Simulation summary

Calculations on Hf(NH2)F2* → Hf(NH)F2* + H* on Hf/N-terminated HfN(100) with rev-vdW-DF2 (remark: the barrier may be too low, as DFT didn't follow the whole path) yield a N-H distance in the transition state (breaking bond) of 1.41 Å, a magnitude of the transition state's imaginary frequency (rigid slab) of 1342 cm-1, a net Bader charge on the adsorbate in the transition state of -0.77 e and a zero-point correction to the forward barrier of -0.16 eV.

Calculations on N2H4* → NH2NH* + H* on Ru(0001) precovered with 9.8 CO/nm² (1.02 nm² cell) with rev-vdW-DF2 yield a N-H distance in the transition state (breaking bond) of 1.39 Å, a magnitude of the transition state's imaginary frequency (rigid slab) of 1188 cm-1, a net Bader charge on the adsorbate in the transition state of 0.13 e and a zero-point correction to the forward barrier of -0.20 eV.

With rev-vdW-DF2, we obtain for the reaction Ta(CH3)3(NH2)Cl2* → Ta(CH3)3(NH)Cl2* + H* on N-terminated ε-TaN(10-11) a N-H distance in the transition state (breaking bond) of 1.54 Å, a magnitude of the transition state's imaginary frequency (rigid slab) of 1330 cm-1, a net Bader charge on the adsorbate in the transition state of -1.27 e and a zero-point correction to the forward barrier of -0.23 eV.

With rev-vdW-DF2, we obtain for the reaction acac* + NH3* → Hacac* + NH2* on Rh(100) (Hacac: acetylacetone (enol), acac: acetylacetonate) a N-H distance in the transition state (breaking bond) of 1.74 Å, a O-H distance in the transition state (forming bond) of 1.03 Å, a magnitude of the transition state's imaginary frequency (rigid slab) of 212 cm-1, a net Bader charge on the adsorbate in the transition state of -0.69 e and a zero-point correction to the forward barrier of -0.06 eV.